Simulation summary

With hybrid DFT (HSE06), we obtain for neutral tellurium on the selenium site (site 2 of 4) in TaMo$_{3}$Se$_{4}$Te$_{4}$ (space group P1, no. 1) (24 atoms/cell) a D(E) averaged from about 0.4 eV below to about 0.4 eV above E$_{F}$ of 0.172 states/eV per atom.